Computed values

crystal; symmetry; method; remark; energy relative to the I41/a structure [meV/atom]
HgWO4; C2/c; DFT-PBEsol; doubtful: two programs disagree under PBEsol; -40.54